Task: estimate the PBE0-D3(BJ) result for the gas-phase reaction Pd(iPr-amd)2 + H2O → Pd(OH)(iPr-amd) + HiPr-amd (iPr-amd: N,N'-diisopropylacetamidinato) (remark: not checked against measurements; the saddle lies below the separated products; the barrier from the reactants' complex may be much higher).
Answer: one-step barrier height in enthalpy at 298 K with respect to the free reactants 29.4 kJ/mol and single-step activation entropy from isolated reactants at T = 298 K, p = 1 bar -155 J/(mol K)

Task: estimate the r2SCAN-D4//PBE0-D3(BJ) result for the gas-phase reaction AsH2(OtBu) → AsH + tBuOH (remark: not checked against measurements; the products need a change of spin).
Answer: one-step enthalpy of the transition state relative to the reactants at 298 K 190.9 kJ/mol

Task: estimate the ωB97M-V//PBE0-D3(BJ) result for the gas-phase reaction ZnMe(OtBu) → ZnMe(OH) + Me2C=CH2 (remark: not checked against measurements).
Answer: one-step enthalpy of the transition state relative to the reactants at 298 K 252.6 kJ/mol, Gibbs free energy of activation at 298 K and 1 bar (one step) 250 kJ/mol, Gibbs free energy of activation at 500 K and 1 bar (one step) 248 kJ/mol and Gibbs free energy of activation at 700 K and 1 bar (one step) 246 kJ/mol

Q: What does ωB97M-V//PBE0-D3(BJ) in PySCF give for the gas-phase reaction SiH2Cl2 + H2O → SiH2Cl(OH) + HCl (remark: not checked against measurements; the barrier from the reactants' complex may be much higher)?
A: The one-step barrier height in enthalpy at 298 K with respect to the free reactants is 55.0 kJ/mol.

Q: What does PBE0-D3(BJ) give for the gas-phase reaction (CH3)2NNH2 → CH3NCH2 + NH3 (remark: the same calculation in ωB97M-V missed its lab check on main-group barriers)?
A: The Eyring activation enthalpy at 298 K (single step) is 287.9 kJ/mol and the entropy of activation at 298 K and 1 bar for a single step is -1 J/(mol K).

Task: estimate the ωB97M-V//PBE0-D3(BJ) result for the gas-phase reaction Si(nPr)(OMe)3 + NH3 → Si(nPr)(NH2)(OMe)2 + MeOH (remark: not checked against measurements; the barrier from the reactants' complex may be much higher).
Answer: one-step barrier height in enthalpy at 298 K with respect to the free reactants 119.9 kJ/mol, single-step activation free energy from separated reactants at 298 K and 1 bar 172 kJ/mol, single-step activation free energy from separated reactants at 500 K and 1 bar 206 kJ/mol and single-step activation free energy from separated reactants at 700 K and 1 bar 238 kJ/mol

Task: estimate the PBE0-D3(BJ) result for the gas-phase reaction Al(CH3CH(CH3)O)Cl2 → Al(CH3)Cl2 + CH3CHO (remark: the same calculation in ωB97M-V missed its lab check on main-group barriers; the saddle lies below the separated products).
Answer: Eyring activation enthalpy at 298 K (single step) 135.3 kJ/mol and entropy of activation at 298 K and 1 bar for a single step 2 J/(mol K)

Q: What does CCSD(T)//PBE0-D3(BJ) give for the gas-phase reaction SbH2(NHMe) → SbH + MeNH2 (remark: not checked against measurements; the products need a change of spin)?
A: The one-step enthalpy of the transition state relative to the reactants at 298 K is 175.1 kJ/mol.

Q: What does CCSD(T)//PBE0-D3(BJ) give for the gas-phase reaction In(OEt)3 → InH(OEt)2 + MeCHO (remark: not checked against measurements)?
A: The one-step enthalpy of the transition state relative to the reactants at 298 K is 130.8 kJ/mol.

Q: What does ωB97M-V//PBE0-D3(BJ) give for the gas-phase reaction Zr(nBu)(NMe2)3 → ZrH(NMe2)3 + C4H8 (C4H8: 1-butene) (remark: not checked against measurements)?
A: The one-step enthalpy of the transition state relative to the reactants at 298 K is 125.1 kJ/mol, the Gibbs free energy of activation at 298 K and 1 bar (one step) is 129 kJ/mol, the Gibbs free energy of activation at 500 K and 1 bar (one step) is 131 kJ/mol and the Gibbs free energy of activation at 700 K and 1 bar (one step) is 133 kJ/mol.

Task: estimate the PBE0-D3(BJ) result for the gas-phase reaction AlMe2(NHiPr) → AlHMe2 + HN=CMe2 (remark: not checked against measurements; the saddle lies below the separated products).
Answer: one-step enthalpy of the transition state relative to the reactants at 298 K 127.6 kJ/mol and ΔS‡ (298 K, 1 bar), one step -15 J/(mol K)

Q: What does ωB97M-V//PBE0-D3(BJ) give for the gas-phase reaction Rh(MeCp)(chd) + H2 → RhH(chd) + MeCpH (chd: 1,3-cyclohexadiene) (remark: not checked against measurements; the saddle lies below the separated products; oxidative addition wasn't searched)?
A: The one-step barrier height in enthalpy at 298 K with respect to the free reactants is 179.1 kJ/mol, the single-step activation free energy from separated reactants at 298 K and 1 bar is 211 kJ/mol, the single-step activation free energy from separated reactants at 500 K and 1 bar is 235 kJ/mol and the single-step activation free energy from separated reactants at 700 K and 1 bar is 259 kJ/mol.

Q: What does r2SCAN-D4//ωB97X-D3(BJ) give for the exchange reaction NbF5(g) + SiH2I2(g) → NbF4I(g) + SiH2FI(g) (remark: not checked against measurements)?
A: The activation enthalpy at 298 K relative to the separated reactants on the singlet surface is 46.8 kJ/mol.

Q: What does PW6B95-D3(BJ)//ωB97X-D3(BJ) give for the bimolecular gas-phase O-transfer step from MoOCl3 + CO to MoCl3 + CO2 (remark: the same calculation in ωB97M-V missed its lab check on activation energies)?
A: The H(TS) − H(separated reactants) at 298 K on the doublet (S = 1/2) surface is 123.2 kJ/mol.

Task: estimate the r2SCAN-D4//PBE0-D3(BJ) result for the gas-phase reaction Zn(N(CH3)2)(C2H5) → ZnH(N(CH3)2) + C2H4 (remark: the same calculation in ωB97M-V missed its lab check on main-group barriers).
Answer: Eyring activation enthalpy at 298 K (single step) 184.6 kJ/mol

Task: estimate the PBE0-D3(BJ)//ωB97X-D3(BJ) result for the gas-phase silylation reaction MoCl5 + SiHCl3 → Mo(SiCl3)Cl4 + HCl (remark: not checked against measurements).
Answer: H(TS) − H(separated reactants) at 298 K on the doublet (S = 1/2) surface 91.0 kJ/mol

Task: estimate the PBE0-D3(BJ) result for the gas-phase reaction Ga(NMe2)3 + HF → GaF(NMe2)2 + HNMe2 (remark: not checked against measurements; the reactants first form a complex; the barrier from the reactants' complex may be much higher).
Answer: one-step barrier height in enthalpy at 298 K with respect to the free reactants -47.6 kJ/mol and single-step activation entropy from isolated reactants at T = 298 K, p = 1 bar -138 J/(mol K)

Task: estimate the CCSD(T)//PBE0-D3(BJ) result for the gas-phase reaction Nb(N(CH3)2)5 → NbH(N(CH3)2)4 + CH3NCH2 (remark: the same calculation in ωB97M-V missed its lab check on main-group barriers; the saddle lies below the separated products).
Answer: Eyring activation enthalpy at 298 K (single step) 146.4 kJ/mol

Q: What does PBE0-D3(BJ) give for the gas-phase reaction BH2(NHMe) → BH3 + HN=CH2 (remark: not checked against measurements; the saddle lies below the separated products)?
A: The one-step enthalpy of the transition state relative to the reactants at 298 K is 234.5 kJ/mol and the ΔS‡ (298 K, 1 bar), one step is 1 J/(mol K).

Task: estimate the r2SCAN-D4//ωB97X-D3(BJ) result for the gas-phase reaction HfCl4 + SiH3NHSiH3 → Hf(N(SiH3)2)Cl3 + HCl (second reactant: a molecular model of an imide bridge; surface modeled: silicon nitride) (remark: not checked against measurements; the saddle lies below the separated products; another of the model's groups binds in the highest saddle, which may lie too low).
Answer: activation enthalpy at 298 K relative to the separated reactants on the singlet surface 57.3 kJ/mol

Q: What does ωB97M-V//ωB97X-D3(BJ) give for the gas-phase abstraction Rh(acac)(cod) + OH → Rh(CH3C(O)CHC(CH2)O)(cod) + H2O (acac: acetylacetonate, cod: 1,5-cyclooctadiene) (remark: this method missed its lab check on activation energies; part of the path wasn't followed, so the barrier may be higher)?
A: The H(TS) − H(separated reactants) at 298 K on the doublet (S = 1/2) surface is -20.3 kJ/mol.

Q: What does PBE0-D3(BJ)//ωB97M-V give for the gas-phase reaction La(OMe)3 + NH3 → La(NH2)(OMe)2 + MeOH (remark: not checked against measurements; the saddle lies below the separated products; the reactants first form a complex; the barrier from the reactants' complex may be much higher)?
A: The one-step barrier height in enthalpy at 298 K with respect to the free reactants is -11.5 kJ/mol.

Q: What does r2SCAN-D4//ωB97X-D3(BJ) give for the gas-phase reaction Al(CH3CH(CH3)O)(CH3)2 + SiF(OH)(OSiH3)2 → Al(OSiF(OSiH3)2)(CH3CH(CH3)O)(CH3) + CH4 (second reactant: a molecular model of a silanol beside a fluoride; surface modeled: silica) (remark: not checked against measurements)?
A: The activation enthalpy at 298 K relative to the separated reactants on the singlet surface is -52.7 kJ/mol.

Q: What does PBE0-D3(BJ) give for the gas-phase reaction V(OEt)4 → VH(OEt)3 + MeCHO (remark: not checked against measurements)?
A: The one-step enthalpy of the transition state relative to the reactants at 298 K is 202.2 kJ/mol and the ΔS‡ (298 K, 1 bar), one step is -8 J/(mol K).

Q: What does r2SCAN-D4//PBE0-D3(BJ) give for the gas-phase reaction Y(iPr-fmd)3 + NH3 → Y(NH2)(iPr-fmd)2 + HiPr-fmd (iPr-fmd: N,N'-diisopropylformamidinato) (remark: not checked against measurements; the saddle lies below the separated products; the barrier from the reactants' complex may be much higher)?
A: The one-step barrier height in enthalpy at 298 K with respect to the free reactants is -8.0 kJ/mol.

Task: estimate the PBE0-D3(BJ)//ωB97X-D3(BJ) result for the gas-phase protolysis Mo(CH2CHCH2)Cp(CO)2 + N2H4 → Mo(NH2NH)Cp(CO)2 + CH3CHCH2 (remark: the same calculation in ωB97M-V missed its lab check on activation energies).
Answer: activation enthalpy at 298 K relative to the separated reactants on the singlet surface 99.6 kJ/mol

Task: estimate the ωB97M-V//PBE0-D3(BJ) result for the gas-phase reaction GaH2(NiPr2) → GaH + HNiPr2 (remark: not checked against measurements).
Answer: one-step enthalpy of the transition state relative to the reactants at 298 K 246.8 kJ/mol, Gibbs free energy of activation at 298 K and 1 bar (one step) 245 kJ/mol, Gibbs free energy of activation at 500 K and 1 bar (one step) 245 kJ/mol and Gibbs free energy of activation at 700 K and 1 bar (one step) 245 kJ/mol

Task: estimate the ωB97M-V//PBE0-D3(BJ) result for the gas-phase reaction PtMe2(cod) + NH3 → PtMe(NH2)(cod) + CH4 (cod: 1,5-cyclooctadiene) (remark: not checked against measurements; the barrier from the reactants' complex may be much higher).
Answer: one-step barrier height in enthalpy at 298 K with respect to the free reactants 159.7 kJ/mol, single-step activation free energy from separated reactants at 298 K and 1 bar 206 kJ/mol, single-step activation free energy from separated reactants at 500 K and 1 bar 238 kJ/mol and single-step activation free energy from separated reactants at 700 K and 1 bar 269 kJ/mol

Task: estimate the ωB97M-V//ωB97X-D3(BJ) result for the gas-phase abstraction GeCl4 + SiCl3 → GeCl3 + SiCl4 (remark: this method missed its lab check on activation energies).
Answer: H(TS) − H(separated reactants) at 298 K on the doublet (S = 1/2) surface 26.9 kJ/mol

Q: What does CCSD(T)//ωB97X-D3(BJ) give for the gas-phase silylation reaction TaF5 + Si2H6 → Ta(SiH3)F4 + SiH3F (remark: not checked against measurements; its basis overbinds saddles with such heavy atoms, so the barrier is probably too low)?
A: The activation enthalpy at 298 K relative to the separated reactants on the singlet surface is 106.4 kJ/mol.

Q: What does optB88-vdW//ωB97M-V give for the gas-phase reaction SiH3Br → SiH2 + HBr (remark: the same calculation in ωB97M-V missed its lab check on main-group barriers; the saddle lies below the separated products)?
A: The Eyring activation enthalpy at 298 K (single step) is 264.8 kJ/mol.

Task: estimate the ωB97M-V//ωB97X-D3(BJ) result for the gas-phase protolysis Cu(acac)2 + HI → Cu(acac)I + Hacac (Hacac: acetylacetone (enol), acac: acetylacetonate) (remark: this method missed its lab check on activation energies).
Answer: H(TS) − H(separated reactants) at 298 K on the doublet (S = 1/2) surface -4.5 kJ/mol